The reaction O-H* + NiCp2 → O-Ni(C5H5)* + CpH (NiCp2 = bis(cyclopentadienyl)nickel) at a full inhibitor layer of (dimethylamino)trimethylsilane (bound by SiMe3(NMe2) + H* → SiC3H9* + C2H7N; 2.8 per nm²), less one molecule per cell, on amorphous SiO2 with 4.1 OH per 100 Å² of surface (lateral cell area: 1.45 nm²) was studied in rev-vdW-DF2//r²SCAN+rVV10 (remark: not checked against measurements; one patch of a glass that a learned potential made; the slab has a lower form), where its energy of the transition state with respect to the separated reactants equals 0.77 eV, its activation energy from the adsorbed state equals 1.40 eV, its inhibitor-induced shift in transition-state energy (inhibited minus uninhibited surface, each at its best site) equals 0.49 eV, its adsorbed-product state energy with respect to the isolated reactants equals -0.31 eV and its overall energy change of reaction from isolated reactants to isolated products equals 0.74 eV.
Within r²SCAN+rVV10, the reaction [C6H5N]H* + HfCp(OMe)3 → [C6H5N]Hf(C5H5)(OMe)2* + MeOH (HfCp(OMe)3 = (cyclopentadienyl)trimethoxohafnium) at a full inhibitor layer of aniline (bound by aniline → C6H6N* + ½ H2; 2.7 per nm²) on clean W(110) surface (lateral cell area: 1.48 nm²) (remark: not checked against measurements) is found to have an energy of the transition state with respect to the separated reactants of 0.02 eV, an activation energy from the adsorbed state of 0.93 eV, an adsorbed-product state energy with respect to the isolated reactants of -0.23 eV and an overall energy change of reaction from isolated reactants to isolated products of 0.32 eV.
Within r²SCAN+rVV10, the reaction [C2H2N3]* + Mo(CO)6 → [C2H2N3]Mo(CO)5* + CO at a full inhibitor layer of 1,2,4-triazole (bound by triazole → C2H2N3* + ½ H2; 5.6 per nm²), less one molecule per cell, on clean (100) surface of TiN (lateral cell area: 1.78 nm²) (remark: not checked against measurements; from a constrained structure, not a true saddle) is found to have an energy of the transition state with respect to the separated reactants of 0.66 eV and an activation energy from the adsorbed state of 1.61 eV.
Within rev-vdW-DF2//r²SCAN+rVV10, the reaction Rh(acac)3 → C15H20O6Rh* + H* (by C-H scission; Rh(acac)3 = tris(acetylacetonato)rhodium) on clean Ru(0001) surface (lateral cell area: 1.57 nm²) (remark: r2SCAN+rVV10 missed its lab check on barriers) is found to have an energy of the transition state with respect to the separated reactants of -2.64 eV.
Within rev-vdW-DF2//r²SCAN+rVV10, the reaction [C4H9S]* + SiH2(NEt2)2 → NEt2* + [C4H9S]SiH2(NEt2) (SiH2(NEt2)2 = bis(diethylamino)silane) at a full inhibitor layer of butanethiol (bound by BuSH → C4H9S* + ½ H2; 6.1 per nm²), less one molecule per cell, on clean Cu(111) surface (lateral cell area: 1.48 nm²) (remark: not checked against measurements; from a constrained structure, not a true saddle) is found to have an energy of the transition state with respect to the separated reactants of 3.40 eV and an activation energy from the adsorbed state of 3.97 eV.
Within HSE06-D3(BJ)//r²SCAN+rVV10, the reaction O-H* + Hf(NMe2)4 → O-Hf(NMe2)3* + HNMe2 (Hf(NMe2)4 = tetrakis(dimethylamido)hafnium) at a full inhibitor layer of aniline (bound by aniline + OH* → C6H6N* + H2O; 4.6 per nm²), less one molecule per cell, on hydroxyl-covered (-111) face of monoclinic-phase HfO2 with 2.3 singly coordinated and 2.3 bridging OH species per nm² (lateral cell area: 1.31 nm²) (remark: not checked against measurements; a higher saddle may lie on the way; from a constrained structure, not a true saddle) is found to have an energy of the transition state with respect to the separated reactants of 2.91 eV, an activation energy from the adsorbed state of 3.71 eV and an inhibitor-induced shift in transition-state energy (inhibited minus uninhibited surface, each at its best site) of 5.79 eV.
Within HSE06-D3(BJ)//r²SCAN+rVV10, the reaction O-H* + Hf(NMe2)4 → O-Hf(NMe2)3* + HNMe2 (Hf(NMe2)4 = tetrakis(dimethylamido)hafnium) at a full inhibitor layer of 3-hexyne (bound by hexyne + H* → C6H11*; 2.7 per nm²), less one molecule per cell, on amorphous MoO3 slab with a surface OH density of 4.1 per nm², modeling the native oxide on molybdenum (lateral cell area: 1.46 nm²) (remark: not checked against measurements; a surface atom is drawn up, over an unknown barrier; from a constrained structure, not a true saddle; one patch of a glass that a learned potential made) is found to have an energy of the transition state with respect to the separated reactants of -1.02 eV.